First-principles data

At the HISS level, a C dangling bond (backed by three Si, a C adatom over a second-layer C) with added H near the interface of SiO2 on the polar faces of 4H-SiC (0.4 Å deep in amorphous SiO₂ measured from interface 1, SiO₂ on the (0001) Si face of 4H-SiC) (remark: one site in one model; a metastable level in HSE06; a lower structure may be missing; the same calculation in HSE06 missed its lab check) shows a thermodynamic charge-state transition energy (+1/0) measured from the valence band top of 4H-SiC of 0.07 eV. At the HSE06 level, a Si dangling bond (backed by three C) with N in place of the Si near the interface of Al2O3 on 4H-SiC(0001) (distance from interface 1 0.9 Å, within 4H-SiC, (0001) Si-face in contact with Al₂O₃) (remark: one site in one model; one charge is only metastable; this method missed its lab check) shows a thermodynamic charge-state transition energy (+2/+1) measured from the valence band top of 4H-SiC of -0.26 eV.